4H-silicon carbide, hydrogen interstitial defect next to vanadium substituting for silicon, k configuration on the Si sublattice, M(q = -1) = 1 μ_B, M(q = -2) = 2 μ_B; DFT (r2SCAN) (remark: such barriers missed their lab check, and real ones can be far lower); classical electron-capture energy barrier from the crossing of the configuration-coordinate curves, initial charge -1: 0.00 eV; non-radiative electron-capture barrier by Marcus theory, starting from charge state -1: 0.00 eV
wurtzite aluminum nitride, hydrogen–titanium complex (H_{i}–Ti_{Al}), net spin moment: 0 μB for charge 0, 1 μB for charge -1; HISS (remark: from an extrapolated curve; such barriers missed their lab check, and real ones can be far lower); classical electron-capture energy barrier from the crossing of the configuration-coordinate curves, initial charge 0: 0.66 eV
rutile titanium dioxide, palladium substituting for titanium (Pd_{Ti}), net spin moment: 1 μB for charge +1, 0 μB for charge 0; HISS (remark: the same atoms are lower as another defect; depends on the cell's size; the host also self-traps holes; from an extrapolated curve; such barriers missed their lab check, and real ones can be far lower); classical activation energy for hole capture at charge 0, from the CC diagram: 0.05 eV; hole capture barrier from Marcus theory (initial charge state 0): 0.04 eV
bixbyite indium oxide, vacancy–tin complex (V_{In}–Sn_{In}), at In sites with 6 O neighbors (average 2.18 Å) and 6 O neighbors (average 2.19 Å), spin moment 1 μB in the +1 charge state and 0 μB in the 0 charge state; HISS (remark: one charge is never the lowest (negative U); the host also self-traps holes; such barriers missed their lab check, and real ones can be far lower); classical activation energy for hole capture at charge 0, from the CC diagram: 0.12 eV; hole capture barrier from Marcus theory (initial charge state 0): 0.09 eV
wurtzite ZnO (P63mc), Re on Zn's site, net spin 2 μB at charge +3 and 3 μB at charge +2; hybrid DFT (HSE06) (remark: such barriers missed their lab check, and real ones can be far lower); classical activation energy for hole capture at charge +2, from the CC diagram: 0.11 eV
α-alumina, gold substituting for aluminum (Au_{Al}), net spin moment: 2 μB for charge 0, 1 μB for charge -1; DFT (r2SCAN) (remark: from an extrapolated curve; such barriers missed their lab check, and real ones can be far lower); classical electron-capture energy barrier from the crossing of the configuration-coordinate curves, initial charge 0: 1.61 eV
rutile SnO2 (P42/mnm), Pd on Sn's site, net spin 0 μB at charge 0 and 1 μB at charge -1; DD-r²SCAN (remark: the carrier changes its orbital on the way; from an extrapolated curve; such barriers missed their lab check, and real ones can be far lower); classical electron-capture energy barrier from the crossing of the configuration-coordinate curves, initial charge 0: 0.02 eV
zinc-blende gallium arsenide (F-43m), hydrogen–nitrogen complex (H_{i}–N_{As}), M_tot = 1 μ_B at q = 0, M_tot = 0 μ_B at q = -1, metastable state at q = -1; HISS (remark: from an extrapolated curve; such barriers missed their lab check, and real ones can be far lower); classical activation energy for hole capture at charge -1, from the CC diagram: 1.11 eV